Simulation summary

compound; symmetry; case; theory; net spin moment [μ_B/atom]
rock-salt CrC; -; -0.8% isotropic strain within the (110) plane; revTPSS; 0.81
RbFeF6; R-3m; -; r²SCAN; 0.38